First-principles data

According to DFT (r2SCAN), ZnPtRhNi (F-43m, no. 216) has a nearest-neighbour Ni–Pt distance of 2.58 Å, a nearest-neighbour Ni–Rh distance of 2.58 Å and a nearest-neighbour Rh–Zn distance of 2.58 Å. At the r²SCAN+U level, Hf2MnSr3O9 (P-3m1, no. 164) shows an effective mass of electrons in the (001) plane of 2.6 m_e and an electron effective mass along the c axis of 2.5 m_e. According to DFT (r2SCAN), ZnAg2Ba2 (C2/m, no. 12) has an interband imaginary permittivity ε″ at 3 eV of 3.8 and an interband imaginary permittivity ε″ at 5 eV of 3.3. According to DFT (r2SCAN), SnNi6Ti (P4/mmm, no. 123) has a real dielectric function ε1(633 nm) of -9.0 and an absorptive part ε2 of the complex permittivity for 633 nm light of 28. According to DFT (r2SCAN), CaPt3Si2 (C2/m) has a modulus of rigidity of 62.1 GPa, an E of 165 GPa, a ν of 0.33, a D_calc of 11.2 g/cm3, a bulk modulus of 155 GPa and an elastic anisotropy (universal index) of 0.33. According to DFT (r2SCAN), CuCoS2 (P21/m) has an EFG tensor eigenvalue Vzz for Cu of -9.80 ×10²¹ V/m², a quadrupole asymmetry parameter for copper of 0.07, a size of the Cu NMR quadrupolar coupling CQ of 52.1 MHz, a highest Cu NQR frequency of 26.1 MHz, an EFG tensor eigenvalue Vzz for Co of 3.47 ×10²¹ V/m² and a quadrupole asymmetry parameter for cobalt of 0.03. At the r²SCAN+rVV10 level, La4N2S3 (C2/m, no. 12) shows a modulus of rigidity of 31.3 GPa, an E of 80.2 GPa, a ν of 0.28, a D_calc of 5.04 g/cm3, a bulk modulus of 51.8 GPa and an elastic anisotropy (universal index) of 2.0. At the DFT (r2SCAN) level, Ta3NiAl2N (Fd-3m) shows an interband imaginary permittivity ε″ at 0.5 eV of 71, an interband imaginary permittivity ε″ at 0.75 eV of 51, an interband imaginary permittivity ε″ at 1 eV of 45, an interband imaginary permittivity ε″ at 1.25 eV of 26, an interband imaginary permittivity ε″ at 1.5 eV of 20 and an interband imaginary permittivity ε″ at 2 eV of 21. At the r²SCAN+rVV10 level, ScSr3As3 (Pnma, no. 62) shows a splitting of the top two valence bands of 0.00 eV. At the DFT (r2SCAN) level, Ho3NSe3 (C2/c, no. 15) (remark: 4f levels left out) shows a ΔE_hull of 0.0 meV per atom and a D_calc of 7.41 g/cm3. According to DFT (r2SCAN), La2Rh3Ga2 (Cmcm) has an unscreened intraband plasma energy of 2.73 eV, a lowest unscreened intraband plasma energy over electric-field directions of 1.85 eV, a position of the lowest plasmon resonance of 11.71 eV, a localized surface plasmon resonance quality factor −ε1/ε2 at 633 nm of 0.06, an αs (opaque sample) of 42 % and a visible light transmission (VLT) through a 10 nm film of 22 %. According to DFT (r2SCAN), Pt4Cu15Au (P4/mmm) has a Pt 5d electron count per atom (filled states) of 9.3, a platinum 5d band centre (filled states only, Fermi level at zero) of -3.16 eV, a Cu 3d electron count per atom (filled states) of 9.8, a copper 3d band centre (filled states only, Fermi level at zero) of -2.52 eV, an Au 5d electron count per atom (filled states) of 9.7 and a gold 5d band centre (filled states only, Fermi level at zero) of -5.17 eV. According to DFT (r2SCAN), InAu2Ca (P6_3/mmc, no. 194) has an atomic volume of 22 Å³/atom. According to r²SCAN+U, VNbO4 (P2_1/c, no. 14) has an average atomic basin volume of niobium from Bader analysis of 9.1 Å3, an average atomic basin volume of vanadium from Bader analysis of 7.7 Å3 and an average atomic basin volume of oxygen from Bader analysis of 12.1 Å3. According to r²SCAN+U+rVV10, PtCu2CsCl8 (R-3, no. 148) has an average Bader charge of Cs of 0.88 e, an average Bader charge of Cu of 0.84 e, an average Bader charge of Pt of 1.05 e and an average Bader charge of Cl of -0.45 e. At the DFT (r2SCAN) level, Bi2Zr6P (P-62m, no. 189) shows a color coordinate L* of 78, a CIELAB a* of -2, a color parameter b* of 13 and a chroma C* of 14. According to DFT (r2SCAN), SnPt4Ba2Ge3 (P-4m2, no. 115) has a width of the hyperbolic region of 0.00 eV and a ⟨ε2^inter⟩ (800–2500 nm) of 32. According to DFT (r2SCAN), AuAgTiHf (P4mm, no. 99) has a compression modulus of 133 GPa. At the DFT (r2SCAN) level, Zn4Cu7Pd (P-1, no. 2) shows a Pd 4d PDOS at EF (states/eV/Pd atom) of 0.21, a Cu 3d PDOS at EF (states/eV/Cu atom) of 0.088 and a Zn 3d PDOS at EF (states/eV/Zn atom) of 0.007. At the r²SCAN+rVV10 shifted to the HSE06 gap level, TiRbSe2S (P-1, no. 2) shows a calculated energy difference ΔE (absorption onset minus band gap) of 0.45 eV, an E_onset (direct absorption, α = 10/μm) of 2.12 eV and an ideal solar cell efficiency for a 0.5 μm thick absorber with direct absorption only of 22.9 %. At the DFT (r2SCAN) level, Al3AgY (I-4m2, no. 119) shows an Y 4d electron count per atom (filled states) of 2.2, an yttrium 4d band centre (filled states only, Fermi level at zero) of -2.10 eV, an Ag 4d electron count per atom (filled states) of 9.7, a silver 4d band centre (filled states only, Fermi level at zero) of -5.85 eV, an Al 3p electron count per atom (filled states) of 2.4 and an aluminum 3p band centre (filled states only, Fermi level at zero) of -3.20 eV. At the r²SCAN+rVV10 shifted to the HSE06 gap level, Sr3P2S8 (R-3c, no. 167) shows a refractive index at 589 nm (E ⊥ c) of 2.16 and a real part of the refractive index for E ∥ c at 589 nm of 2.14. At the DFT (r2SCAN) level, TaPt8Ga2 (C2/m) shows a nearest-neighbour Pt–Ga distance of 2.53 Å and a nearest-neighbour Ta–Pt distance of 2.70 Å. At the DFT (r2SCAN) level, NiPdAg (P4/nmm) shows a modulus of rigidity of 47.0 GPa, an E of 128 GPa, a ν of 0.36, a D_calc of 10.6 g/cm3, a bulk modulus of 151 GPa and an elastic anisotropy (universal index) of 1.6.